Computed values

- Mg3ZnMo4O16 (C2): HSE mixing enthalpy with respect to P2/c ZnMoO4 and P2/c MgMoO4 -0.162 meV/atom